Ba4Sr5Mn8TiO27 in #160 by DFT-HSE06 → calculated smallest direct band-gap energy E_g,dir 3.77 eV
NaErSiO4 in #62 by DFT-HSE06 (remark: 4f levels left out) → calculated smallest direct band-gap energy E_g,dir 6.22 eV
Ac2O2S in #164 by DFT-HSE06 → calculated smallest direct band-gap energy E_g,dir 4.29 eV, calculated band gap with SOC 4.05 eV
TmPS in #62 by DFT-HSE06 (remark: 4f levels left out) → calculated smallest direct band-gap energy E_g,dir 0.43 eV
Sc2TeS2 in #43 by DFT-HSE06 → calculated smallest direct band-gap energy E_g,dir 1.34 eV, calculated band gap with SOC 1.13 eV
Y2Se3 in Pnma by DFT-HSE06 → calculated smallest direct band-gap energy E_g,dir 1.05 eV, calculated band gap with SOC 0.98 eV
SrLaAlGeO6 in P42/mmc by DFT-HSE06 → calculated smallest direct band-gap energy E_g,dir 5.18 eV, calculated band gap with SOC 5.17 eV
Li2SiSe3 in #36 by DFT-HSE06 → calculated smallest direct band-gap energy E_g,dir 3.25 eV, calculated band gap with SOC 3.16 eV
CsBeSi3P5 in #15 by DFT-HSE06 → calculated smallest direct band-gap energy E_g,dir 1.59 eV
Ca3OBr6 in #147 by DFT-HSE06 → calculated smallest direct band-gap energy E_g,dir 4.55 eV
SrBi2O4 in C2/m by DFT-HSE06 → calculated smallest direct band-gap energy E_g,dir 3.84 eV
Na2Pb5Cl12 in C2/m by DFT-HSE06 → calculated smallest direct band-gap energy E_g,dir 3.99 eV, calculated band gap with SOC 3.09 eV